Compound  Space group  Case  Functional  Remark  Highest transition-state energy, with the substitutional dopant as the zero of energy [eV]
zirconium  P6_3/mmc, hexagonal  Li_i diffusion  RPBE on r2SCAN geometries  the same calculation in r2SCAN missed its lab check  1.83